Simulation summary

Compound  Symmetry  System  Functional  Remark  Result
LaZn3Si  #107  -  r2SCAN  -  calculated energy gap 0.00 eV
YSeI  #59  -  rVV10  -  bulk modulus B0 23 GPa
TaTiMo2P4  #38  -  PBEsol  -  density of states N(E) averaged over approximately EF ± 0.2 eV 0.354 states/eV per atom; Voigt–Reuss–Hill shear modulus 131.2 GPa; Hill Young's modulus EH 324.7 GPa; Voigt-Reuss-Hill Poisson ratio ν_VRH 0.237; polycrystalline P-wave velocity 7.012 km s⁻¹; vt (polycrystal) 4.116 km s⁻¹
VPt2Ni2  #12  -  r2SCAN  -  enthalpy of formation -0.33 eV atom⁻¹
Cr2Pt4NiPd  #139  -  r²SCAN+rVV10  -  magnetic moment per atom 0.91 Bohr magnetons per atom
AgAu2TeSe3Br  Cm  -  r2SCAN  -  enthalpy of formation -0.07 eV atom⁻¹
Be4S3O  #38  -  HSE06  -  ω_max(Γ) of the simulation cell 720.0 1/cm
monoclinic manganese metavanadate  -  -  PBEsol+U  -  magnetic moment per atom 0.56 Bohr magnetons per atom
Ni2Al3  #139  -  HSE06  -  calculated energy gap 0.00 eV
Mg2ZnCdTe4  #6  -  r2SCAN  -  static dielectric constant ε0 8.8
NbRuAl2  #123  -  MACE-MPA-0 (machine-learned potential)  -  C44 94.92 GPa; Voigt-Reuss-Hill Poisson ratio ν_VRH 0.294; polycrystalline P-wave velocity 6.266 km s⁻¹; vt (polycrystal) 3.386 km s⁻¹; θD^el 454.7 K
Ba3CaSbTe2Cl  #71  -  AM05  -  directional harmonic mean hole mass ⟨1/mh*⟩⁻¹ 0.356 m₀
W2O2I3Br5  #1  -  r2SCAN  doubtful: it includes the strain energy of another functional's geometry  enthalpy of formation -1.00 eV atom⁻¹
TiV2Sn  #40  at the lattice parameters of TiNb2Sn  PBEsol  -  magnetic moment per atom 0.32 Bohr magnetons per atom
Ba3SrNb2O9  #164  -1.5% equibiaxial strain in (10-10)  HSE06  -  c-axis lattice parameter 7.576 angstrom; mass per unit volume 5.990 g/cc; average distance from each atom to its closest neighbor 2.153 angstrom; min. O–1NN distance 1.875 angstrom; largest O–ligand distance in the first coordination shell 2.147 angstrom; out-of-plane strain normal to (10-10) 1.051 %
WGa3  Pmm2  -  r²SCAN+D3(BJ)-ATM  -  density of states N(E) averaged over approximately EF ± 0.2 eV 0.332 states/eV per atom; average Fermi velocity 5.659 10⁵ m/s